Computed values

Formula; System; Theory; Result
gaseous GePhCl3; -; PBE0-D3(BJ); "d_Ge-C (central atom-ligand bond) 1.915 Å; d_Ge-Cl (central atom-ligand bond) 2.135 Å; central Ge atomic charge from intrinsic atomic orbitals 1.03 e; Q_Bader of the central Ge 1.87 e"
gaseous Ge(vinyl)3; name: trivinylgermanium; ωB97X-D3(BJ); "center-to-ligand Ge-C separation 1.930 Å; carbon–germanium–carbon angle 113 deg"
gaseous GeMe3(OAc); name: (acetato)trimethylgermane; ωB97X-D3(BJ); "center-to-ligand Ge-C separation 1.941 Å; shortest Ge–O bond length (central atom to ligand) 1.850 Å; maximum centre-to-ligand Ge–O distance 2.893 Å; narrowest C–Ge–C angle 112 deg; largest carbon–germanium–carbon bond angle 115 deg; smallest C–Ge–O bond angle 82 deg"
gaseous GeMe⁻; triplet, anion of: methylgermanium; ωB97X-D3(BJ); distance between Ge and C 2.066 Å